Computed values

- gaseous Ru(Me-amd)(CO), name: carbonyl(N,N'-dimethylacetamidinato)ruthenium: G0W0@ωB97X-D3(BJ)//ωB97X-D3(BJ) (remark: not checked against measurements) EB of occupied level 13 (numbered from the HOMO, degenerate levels grouped) 14.0 eV, EB of occupied level 14 (numbered from the HOMO, degenerate levels grouped) 14.4 eV, EB of occupied level 15 (numbered from the HOMO, degenerate levels grouped) 14.5 eV, EB of occupied level 16 (numbered from the HOMO, degenerate levels grouped) 14.5 eV, EB of occupied level 17 (numbered from the HOMO, degenerate levels grouped) 14.6 eV, EB of occupied level 18 (numbered from the HOMO, degenerate levels grouped) 14.6 eV
- the gas-phase ligand exchange SnCl4 + SiF4 → SnCl3F + SiClF3: CCSD(T)//ωB97X-D3(BJ) (remark: not checked against measurements) ΔH of reaction at 298 K 91.4 kJ mol⁻¹